At the ωB97M-V//r2SCAN+rVV10 level, the reaction Mo(cht)(CO)2* + H2 → MoH(cht)(CO)2* + H* (with that H on an atom that held the fragment, with further changes of bonds) on amorphous HfO2 with 6.7 OH per nm², carrying the product of Mo(cht)(CO)3 → Mo(cht)(CO)2* + CO (1.19 nm² cell) (remark: not checked against measurements; one patch of a glass that a learned potential made; other bonds change too; the precursor's own reaction is doubtful; the reference surface relaxed to a lower form; the saddle may be that of another motion; the surface rearranged as it relaxed) shows a surface reaction barrier starting from the adsorbed state of 1.01 eV and a ΔETS (vs. separated reactants) of 0.89 eV.

At the transition-state theory on HSE06-D3(BJ)//r2SCAN+rVV10 level, the reaction C4H11O3Si* + H2 → Si(nBu)(OH)3 + H* at a full inhibitor layer of butyltrihydroxysilane (bound by Si(nBu)(OH)3 → SiC4H11O3* + H*; 2.8 per nm²) on model SiOCH: methylated a-SiO2, 2.8 Si-CH3 nm⁻², 1.4 OH nm⁻² (10 Pa gas pressure, 1.45 nm² cell) (remark: r2SCAN+rVV10 missed its lab check on layers' densities and losses; one patch of a glass that a learned potential made; the slab may have a lower form) shows a log10 of the net turnover frequency in s⁻¹ at 150 °C, neglecting competing reactions of -27.8, a log10 of the net turnover frequency in s⁻¹ at 250 °C, neglecting competing reactions of -21.9, a log10 of the net turnover frequency in s⁻¹ at 350 °C, neglecting competing reactions of -18.0 and a log10 of the net turnover frequency in s⁻¹ at 450 °C, neglecting competing reactions of -15.2.

At the transition-state theory on optB88-vdW//r2SCAN+rVV10 level, the reaction O-H* + MoF6 → O-MoF5* + HF on Si0.5Ge0.5(100), with OH on each dimer's Si and H on its Ge, on alternate sides of the row (1.22 nm² cell, gas at 10 Pa) (remark: r2SCAN+rVV10 missed its lab check on sticking probabilities; one random arrangement of the alloy) shows a log10 of the backward rate constant (s⁻¹) at 250 °C of 4.0 and a log10 of the reaction probability per surface collision at 250 °C of -0.2.

According to optB88-vdW//r2SCAN+rVV10, the reaction [C4H3S]* + Ru(tmm)(CO)3 → [C4H3S]Ru(tmm)(CO)2* + CO (Ru(tmm)(CO)3 = tricarbonyl(trimethylenemethane)ruthenium) at a full inhibitor layer of thiophene (bound by thiophene → C4H3S* + ½ H2; 4.7 per nm²) on Cu (111), bare (cell footprint 1.48 nm²) (remark: not checked against measurements; a higher saddle may lie on the way; from a constrained structure, not a true saddle; other bonds change too; the constraint may raise the top) has a ΔETS (vs. separated reactants) of 1.70 eV and a surface reaction barrier starting from the adsorbed state of 2.31 eV.

According to optB88-vdW//r2SCAN+rVV10, the reaction [C4H11O3Si]* + HfCl4 → Cl* + [C4H11O3Si]HfCl3* at a full inhibitor layer of butyltrihydroxysilane (bound by Si(nBu)(OH)3 → SiC4H11O3* + ½ H2; 5.1 per nm²), less one molecule per cell, on Ru (0001), bare (cell footprint 1.57 nm²) (remark: not checked against measurements; the reference layer relaxed to a lower form) has a reaction energy from the separated reactants to the adsorbed products of -1.18 eV.

According to r2SCAN+rVV10, the reaction MoCl5 → MoCl4* + Cl* at a full inhibitor layer of acetic acid (bound by AcOH + OH* → C2H3O2* + H2O; 4.1 per nm²), less one molecule per cell, on amorphous MoO3 with 4.1 OH/nm² (model of the native oxide on Mo) (cell footprint 1.46 nm²) (remark: not checked against measurements; from a constrained structure, not a true saddle; may be too low, as electrons probably enter the slab's coarsely sampled conduction band; one patch of a glass that a learned potential made; the reference layer relaxed to a lower form) has a surface reaction barrier starting from the adsorbed state of 0.26 eV.

According to rev-vdW-DF2//r2SCAN+rVV10, the reaction C7H18NO2Si* → C3H8N* + C4H10O2Si* at a full inhibitor layer of (3-aminopropyl)triethoxysilane (bound by APTES → SiC7H18NO2* + C2H5O*; 1.3 per nm²) on bare W(110) (1.48 nm² cell) (remark: r2SCAN+rVV10 missed its lab check on layers' densities and losses; the products may lie far above their lowest places) has a reaction energy with products adsorbed of 0.11 eV.

At the r2SCAN+rVV10 level, the reaction [C6H6N]* + Ru(chd)(CO)3 → [C6H6N]Ru(chd)(CO)2* + CO (Ru(chd)(CO)3 = tricarbonyl(1,3-cyclohexadiene)ruthenium) at a full inhibitor layer of aniline (bound by aniline → C6H6N* + ½ H2; 4.5 per nm²), less one molecule per cell, on clean TiN(100) (cell footprint 1.78 nm²) (remark: not checked against measurements) shows a reaction energy from the separated reactants to the adsorbed products of 0.73 eV.